Computed values

Within LAK, B2AsP in P-4m2 is found to have an energy at which optical absorption first reaches 10 per micrometre of 3.784 eV, a reflectivity R(λ = 589 nm) of 25.86 %, a RI at 589 nm of 3.069, an extinction coefficient k at 589 nm of 0.010, a RI at 193 nm of 4.149 and an extinction coefficient k at 193 nm of 3.997. The (100) facet of BaMg2AuSi in I4mm (t_film = 9.1 Å) was studied in PBEsol, where its surface energy σ equals 0.93 J/m^2. Within ωB97X, Sn2PtSe4S2 in C2/m is found to have a calculated electronic band gap of 5.74 eV. Within r2SCAN, ordered AlAs0.5Sb0.5 in R-3m is found to have a lattice parameter a of 3.807 Å and a cell parameter along the c axis of 19.84 Å. Within r2SCAN, SrSbO3 in R3 is found to have an enthalpy of formation of -2.21 eV/atom. A neutral Al vacancy (site 1 of 2) in MnFeAl2 in I-4m2 (36-atom cell) was studied in PBEsol+DMFT, where its largest lasting magnetic moment of any d shell in the paramagnetic regime equals 3.076 Bohr magnetons and its max. d-shell μ_inst equals 3.322 Bohr magnetons. Within HSE06, the (010) facet of ScSbTe3 in Pnma (t_film = 4.2 Å) is found to have a valence band maximum below the vacuum level of 5.87 eV. Mg3Se2Te in Cc was studied in LDA (remark: doubtful), where its direction-averaged hole mass m_h (harmonic mean) equals 0.883 mₑ. Within r2SCAN, the (110) facet of Ta5Ru3 in P4/mmm (t_film = 4.5 Å) is found to have a vacuum work function of 4.39 eV. Within LDA, a neutral Fe monovacancy (VFe) (site 2 of 3) in Ti2Fe3As2 in R3m (28 atoms per supercell) is found to have a calculated largest gap near E_F of 0.316 eV and a calculated gap between the highest occupied and lowest unoccupied levels of 0.000 eV. The (001) facet of Ti2VCN2 in I4/mmm (t_film = 12.7 Å) was studied in PBEsol, where its surface energy σ equals 1.16 J/m^2. Pb substituting for In in In3Te4 in P-43m (1 in 12) was studied in vdW-DF3-opt2, where its near-Fermi-level density of states (DOS, window half-width ≈ 0.4 eV) equals 0.445 states/eV per atom. Within r2SCAN, the (10-10) facet of MgAu2Ga in P6_3/mmc (t_film = 7.6 Å) is found to have a surface energy σ of 1.21 J/m^2. Within MS-B86bl, Au substituting for Rh (site 1 of 3) in La2Rh4Ge3Si in P-4m2 (1 in 16) is found to have a near-Fermi-level density of states (DOS, window half-width ≈ 0.4 eV) of 0.610 states/eV per atom. Zr2Co2Al in Immm was studied in SevenNet-l3i5 (machine-learned potential), where its average volume per atom equals 16.2 Å³ per atom. The (100) facet of LaPdGe2Si in I4mm (t_film = 8.9 Å) was studied in r2SCAN, where its surface energy σ equals 0.89 J/m^2.